Simulation summary

Task: estimate the HSE06 result for Br on O's site in beta-Ga2O3 in C2/m (on the O site with 3 Ga neighbours at a mean 1.91 Å, net spin 0 μB at charge +3 and 1 μB at charge +2) (remark: one charge is never the lowest (negative U); from an extrapolated curve; such barriers missed their lab check, and real ones can be far lower).
Answer: classical capture barrier from the configuration-coordinate curves (electron capture at charge +3) 0.15 eV and Marcus capture barrier (electron capture at charge +3) 0.15 eV

Task: estimate the HISS result for a H interstitial defect next to an O monovacancy in m-HfO$_{2}$ (3-fold Hf-coordinated O site, mean distance 2.08 Å, total magnetic moment 1 μB for q = +2 and 0 μB for q = +1, metastable configuration for q = +1) (remark: one charge is never the lowest (negative U); the pair isn't bound at some charges; such barriers missed their lab check, and real ones can be far lower).
Answer: classical capture barrier from the configuration-coordinate curves (electron capture at charge +2) 0.22 eV and Marcus capture barrier (electron capture at charge +2) 0.16 eV